BiBaCs (space group Pnma, No. 62), element: Ba / r2SCAN, harmonic / RMS displacement of Ba along one axis at 298 K (r2SCAN) 0.150 angstrom